{"formula": "BN", "sg": "F-43m", "case": "C on B's site next to O on N's site, charge +1, spin 1/2, about C3v symmetry, nucleus: B with 4 N at 1.55 to 1.60 Å, 2.57 Å from the atom with the most spin, mean of 6 alike", "xc": "DD-PBE0 on HSE06 geometries", "isotropic ¹¹B hyperfine coupling constant [MHz]": 5.73, "b(¹¹B) (A∥ = a + 2b) [MHz]": 1.39, "nuclear quadrupole coupling constant of ¹¹B [MHz]": 0.59, "site spin magnetisation (Voronoi-cell integration) [electrons]": 0.008}